Calculations on ScFeC2 (P4/nmm) with r2SCAN yield a mass density of 5.00 g/cm3, a formation energy ΔE$_{cp}$ relative to the most competing phases of 41 meV per atom, a cohesive energy of 6.27 eV per atom and a DOS(E$_{F}$) of 0.27 per eV per atom.